Compound; Space group; System; Functional; Remark; Result
IrAg; Pm-3m, no. 221; -; r²SCAN; -; "density of states N(E) averaged over approximately E_F ± 0.2 eV 1.737 states/eV per atom; mean Fermi velocity ⟨v_F⟩ 3.459 10⁵ m/s"
C7H4BrNS; P21; at 4.5 GPa; optB88-vdW; -; calculated minimum vertical band gap 2.188 eV
C5H8BrIN2OTe; P-1; -; rVV10; -; K_0 15 GPa
ordered MgS0.25Se0.75; Amm2, no. 38; +3.6% biaxial strain in the (001) plane; HSE06; -; calculated band gap E_g 3.42 eV
Li2LaSi2; P4/mmm, no. 123; -; HSE06; -; calculated band gap E_g 0.00 eV
Ru3ZnSi2; P4/mmm; at 12 GPa; LAK; -; density of states N(E) averaged over approximately E_F ± 0.2 eV 0.541 states/eV per atom
Au2CdSnS4; I-42m, no. 121; -; r²SCAN; doubtful; c-axis length 11.51 Å
ordered Zr0.5Ti0.5S3; P-1, no. 2; -; r2SCAN+D3(BJ); doubtful; hole effective mass (harmonic mean over directions) 0.752 m_e